Calculated properties

| Formula | Case | Theory | Remark | Distance from Sr to its nearest atom [Å] |
|---|---|---|---|---|
| interstitial Sr atom in organosilicate glass (SiCOH) with a single methyl group per Si | charge +1, mean over cells' lowest sites | DFT-r2SCAN | this method missed its lab check; the glass is a bond-switching model | 2.47 |